Simulation summary

Na3Ba3As2Bi (space group P-62m), at 3 GPa | PBEsol | conduction-band effective mass 0.22 m_0
C14H4Te12 (space group P-1) | LDA | calculated direct band gap 0.397 eV
orthorhombic CaLaAgS$_{2}$Se (space group Cmcm) | r²SCAN | enthalpy of formation -1.8 eV/atom
orthorhombic Ta$_{4}$IrMg$_{3}$ (space group Pmmm) | PBEsol (remark: doubtful: it relaxed to a cell whose proportions differ from the given one's by over 8%) | Debye temperature (elastic) 275.1 K
rhombohedral Ga$_{6}$Se$_{3}$S$_{2}$ (space group R$\bar{3}$m) | PET-OMat-S (machine-learned potential) | shear modulus (VRH average) 20.92 GPa | VRH Young's modulus 53.84 GPa | elastic stiffness constant C$_{11}$ 82.72 GPa | elastic stiffness constant C$_{12}$ 37.29 GPa | elastic stiffness constant C$_{13}$ 29.78 GPa | elastic stiffness constant C$_{33}$ 43.91 GPa
tetragonal carbon diselenide (space group P4$_{2}$/mnm) | r²SCAN+D3(BJ) (remark: doubtful) | harmonic mean of the directional hole effective masses 1.185 m_0
TiSn3SSe7 (space group P3m1), at 1 GPa | HSE06+D3(BJ) | volume per atom 23 Å³/atom
hexagonal MgNb$_{2}$B$_{6}$ (space group P6/mmm) | HLE17 | calculated energy band gap 0.0 eV
monoclinic NiAgSn$_{2}$ (space group P2$_{1}$/m), -3% uniaxial strain along [010] | HSE06 | electronic density of states near the Fermi level (within about 0.2 eV) 0.281 states/eV per atom | strain-induced change in total energy 0.784 meV/atom | σ (uniaxial, tension positive) 0.326 GPa
Hf4Ni4TlInSb2 (space group I-4) | MN12-SX | calculated direct band gap 0.535 eV
monoclinic double perovskite Sr$_{2}$CrSbO$_{6}$ (space group C2/m), spins parallel | r²SCAN | volume per atom 12 Å³/atom
orthorhombic ScGa (space group Pnma) | PBEsol | electronic density of states near the Fermi level (within about 0.2 eV) 0.818 states/eV per atom | shear modulus (VRH average) 52.87 GPa | VRH Young's modulus 131.5 GPa | Voigt-Reuss-Hill Poisson ratio ν$_{VRH}$ 0.243 | longitudinal acoustic velocity (polycrystalline average) 5.625 km s⁻¹ | shear sound speed (polycrystalline) 3.277 km s⁻¹
orthorhombic La$_{2}$Cd$_{2}$Ge (space group Cmcm), -1.5% uniaxial strain along [100] | PBEsol | electronic density of states near the Fermi level (within about 0.2 eV) 0.942 states/eV per atom | strain-induced change in total energy 1.368 meV/atom | σ (uniaxial, tension positive) -0.903 GPa
orthorhombic Ti$_{2}$Co$_{3}$NiAl$_{10}$ (space group Amm2), +1.6% uniaxial strain along [010] | r²SCAN | volume per atom 14 Å³/atom
Ba2SrCaS4 (space group P2/m) | SCAN+rVV10 | volume per atom 29 Å³/atom
Ba2UZnO6 (space group Fm-3m), +1.5% biaxial strain in the (001) plane | PBEsol | lowest zone-center optical phonon frequency (negative if imaginary) -77.00 1/cm | ⟨ε$_{∞}$⟩ 4.922 | polarization-averaged long-wavelength refractive index 2.219
orthorhombic AsN$_{2}$F$_{5}$ (space group Immm) | GW (G0W0@HSE06) | calculated energy band gap 10.6 eV
Co3Ag4Cu (space group P2/m), +0.5% biaxial strain in the (001) plane | PBEsol | total magnetic moment per atom 0.6 μB per atom
monoclinic BaTi$_{2}$InO$_{6}$ (space group Cm) | MS-PBEl | calculated energy band gap 0.6 eV
rhombohedral PbCd$_{3}$SeTe$_{3}$ (space group R3m) | PET-OMAD-S (machine-learned potential) | elastic stiffness constant C$_{44}$ 1.97 GPa | Voigt-Reuss-Hill Poisson ratio ν$_{VRH}$ 0.442 | longitudinal acoustic velocity (polycrystalline average) 2.748 km s⁻¹ | shear sound speed (polycrystalline) 0.889 km s⁻¹ | Debye temperature (elastic) 91.77 K
orthorhombic calcium disulfide (space group Pna2$_{1}$) | DD-r²SCANH | calculated energy band gap 3.6 eV
orthorhombic ordered Sn$_{0.4}$Ge$_{0.6}$Se$_{0.4}$Te$_{0.6}$ (space group Imm2), +3% uniaxial strain along [001], other dimensions held | HSE06 | calculated direct band gap 0.303 eV | strain-induced change in total energy 2.931 meV/atom | σ (uniaxial, tension positive) 1.054 GPa
orthorhombic Sr$_{2}$CaBi$_{2}$ (space group Cmc2$_{1}$), +3% biaxial strain in the (001) plane, other dimensions held | r²SCAN (remark: doubtful: it relaxed to a cell whose proportions differ from the given one's by over 8%) | calculated energy band gap 0.9 eV
trigonal RbAgSiF$_{6}$ (space group P312) | PBEsol | elastic stiffness constant C$_{33}$ 24.15 GPa | elastic stiffness constant C$_{44}$ 10.97 GPa | longitudinal acoustic velocity (polycrystalline average) 3.248 km s⁻¹